InSbS4 (C2/m, #12) by PET-OMAD-S (machine-learned potential) → bulk modulus 26 GPa
Pb3Zn2Se2Te3 (Cm, #8) by r2SCAN → bulk modulus 23 GPa
ZnTe (zinc telluride) by AFQMC → bulk modulus 50 GPa [lab value: bulk modulus 51 GPa (cubic ZnS type, mean cation polyhedral modulus, equals crystal's by symmetry)]
Nb2MnRu (Fm-3m, #225) by PBEsol → bulk modulus 248 GPa
MgHf2O5 (Cmcm, #63) by PET-OMat-S+D3(BJ) (machine-learned potential) → bulk modulus 156 GPa
TiIrRhSn (I-4m2, #119) by PBEsol → bulk modulus 223 GPa
Ni4Zn3Al (I4/mmm, #139) by HSE06 → bulk modulus 157 GPa
Pt3S5O (R3, #146) by rVV10 → bulk modulus 55 GPa
HfTiMoPd (F-43m) by HSE06 → bulk modulus 176 GPa
ScNb2Mo (Immm, #71) by PET-MAD-S 1.6 (machine-learned potential) → bulk modulus 127 GPa
HfWSe2Te2 (P-6m2) by r2SCAN+rVV10 → bulk modulus 35 GPa
monoclinic indium tantalate by r2SCAN → bulk modulus 190 GPa [lab value: bulk modulus 179 GPa (wolframite)]
Cs2HgPbSe4 (I-4, #82) by PET-OMAD-S (machine-learned potential) → bulk modulus 17 GPa
LiZrRhSn (F-43m) by LDA → bulk modulus 147 GPa
La2Al2Se (R-3m, #166) by PET-MAD-S 1.6 (machine-learned potential) → bulk modulus 61 GPa
Sc2SeS (R-3m, #166) by HSE06 → bulk modulus 97 GPa
Sc2HfGa5 (I4mm) by PET-OMat-S (machine-learned potential) → bulk modulus 85 GPa
Li2BaSiS4 (I-42m, #121) by PBEsol → bulk modulus 45 GPa
Ta3NbMo2 (P4/mmm, #123) by PBEsol → bulk modulus 224 GPa
Hf2ScCu3Al6 (C2/m, #12) by PBEsol → bulk modulus 115 GPa
ScPO4 (P2/c) by PBEsol → bulk modulus 204 GPa
AlPS3Se (P1) by PET-OMat-S+D3(BJ) (machine-learned potential) → bulk modulus 27 GPa
CaMgTe2 (R-3m, #166) by PBEsol → bulk modulus 45 GPa
RbHg2InSe4 (I222, #23) by PET-MAD-S 1.6+D3(BJ) (machine-learned potential) → bulk modulus 21 GPa
HfTi2Te6 (P-31m) by rVV10 → bulk modulus 33 GPa
HfZr3Ir4As4 (P-43m, #215) by AM05 → bulk modulus 175 GPa
V2Mo (P-3m1, #164) by PET-MAD-S 1.6 (machine-learned potential) → bulk modulus 168 GPa
AuCdAlTe3 (Cm, #8) by MACE-MPA-0 (machine-learned potential) → bulk modulus 42 GPa
HgSb2Se2Cl2 (C2/m, #12) by PET-OMAD-S+D3(BJ) (machine-learned potential) → bulk modulus 31 GPa
AuAg4 (I4/m, #87) by HSE06 → bulk modulus 98 GPa
MoRu2Si (P4/mmm, #123) by r2SCAN → bulk modulus 295 GPa
Ti3Co2Cu3 (P-62m, #189) by PET-OMat-S (machine-learned potential) → bulk modulus 141 GPa